DFT results

Crystal  Symmetry  System  Functional  Remark  Result
3C-silicon carbide  No. 216  Mo_{Si} center  DD-RSH-CAM  -  most positive thermodynamically stable charge state 2 e; lower end of the stable charge-state range 0.00 e
wurtzite ZnO  P63mc  Si on Zn's site  DD-RSH-CAM  a further charge may be stable  most positive thermodynamically stable charge state 2 e; lower end of the stable charge-state range 0.00 e
ferroelectric lithium tantalate  No. 161  Mgᵢ center  DD-RSH-CAM  a lower state may be missing; the guest may have taken a host atom's site; a further charge may be stable; this method missed its lab check  most positive thermodynamically stable charge state 2 e
tungstenite (tungsten disulfide)  No. 194  N_{S} center  DFT-HSE06  not checked against measurements  most positive thermodynamically stable charge state 0.00 e; lower end of the stable charge-state range -1 e
rutile germanium dioxide  -  N_{O} center  DD-RSH-CAM  this method missed its lab check  most positive thermodynamically stable charge state 1 e; lower end of the stable charge-state range -1 e
rhombohedral aluminum fluoride  -  Sn_{Al} center  DFT-HSE06  this method missed its lab check  most positive thermodynamically stable charge state 1 e; lower end of the stable charge-state range -1 e
GeSi₃  No. 115  As_{Ge} center, chemically ordered alloy  DD-RSH-CAM  a further charge may be stable; this method missed its lab check  most positive thermodynamically stable charge state 1 e; lower end of the stable charge-state range 0.00 e
zinc-blende GeSi  -  germanium-site gadolinium  DD-RSH-CAM  this method missed its lab check  most positive thermodynamically stable charge state 1 e; lower end of the stable charge-state range -1 e
β-Si3N4  P63/m  interstitial Cr  DD-RSH-CAM  a lower state may be missing; a further charge may be stable; this method missed its lab check  most positive thermodynamically stable charge state 2 e
orthorhombic antimony selenide  -  Y_{Sb} center, Wyckoff position 4c, coordinated by 6 Se at an average distance of 2.95 Å  DFT-HSE06  -  most positive thermodynamically stable charge state 2 e
rutile TiO2  P42/mnm  interstitial H  DD-RSH-CAM  a further charge may be stable; not checked against measurements  most positive thermodynamically stable charge state 1 e; lower end of the stable charge-state range 0.00 e
wurtzite indium nitride  No. 186  O_{N} center  DD-RSH-CAM  a further charge may be stable; this method missed its lab check  most positive thermodynamically stable charge state 1 e; lower end of the stable charge-state range 0.00 e
zincblende boron phosphide  -  Taᵢ center  r²SCAN with HSE06 band edges  a lower state may be missing; a charge may not be stable  most positive thermodynamically stable charge state 2 e
wurtzite gallium nitride  No. 186  Crᵢ center  DFT-HSE06  a lower state may be missing; a further charge may be stable; this method missed its lab check  most positive thermodynamically stable charge state 3 e; lower end of the stable charge-state range 0.00 e
bixbyite yttrium oxide  -  Znᵢ center  DD-RSH-CAM  a lower state may be missing; a further charge may be stable; this method missed its lab check  most positive thermodynamically stable charge state 2 e
monoclinic zirconia  -  Ptᵢ center  r²SCAN with HSE06 band edges  a lower state may be missing; a further charge may be stable  most positive thermodynamically stable charge state 3 e; lower end of the stable charge-state range 0.00 e